Computed values

- berlinite AlPO₄ (P3₁21): HSE06@PBE computed band gap 7.46 eV; vs observed: AlPO4 (phase not stated): optical gap 8.1 eV
- Mn₉Co₃O₁₆ (P4̄m2): PBE+U lattice constant a 6.244 Å, lattice constant c 8.087 Å
- C11b NbSi2 (I4/mmm): vdW-DF formation energy -0.22 eV/atom; vs observed: NbSi2 (P6222): formation enthalpy -138.2 kJ/mol, or -0.4774 eV/atom
- Al3PAs2 (I-4m2): PW91 (remark: doubtful) mean electron effective mass 0.33 m_e